At the BEEF-vdW level, the (10-10) surface of HfTa2Nb2 (space group R-3m) (10.9 Å film) (remark: doubtful: it includes the strain energy of another functional's geometry) shows a surface energy γ of 2.5 J m⁻². At the SevenNet-l3i5 (machine-learned potential) level, Ga4InIr5 (110) (space group P4/mmm) (film 4.2 angstroms in thickness) shows a surface energy γ of 1.4 J m⁻².